First-principles data

Mn2CrSe6 (space group C2/m) | rev-vdW-DF2 | average distance from the Se site to its 3 nearest neighbors 2.473 Å
CuSe (space group C2/m, no. 12) | DFT (r2SCAN) | average distance from the Se site to its 3 nearest neighbors 2.385 Å
TiSnPtSe$_6$ (space group Cm, no. 8) | r²SCAN+rVV10 | average distance from the Se site to its 3 nearest neighbors 2.604 Å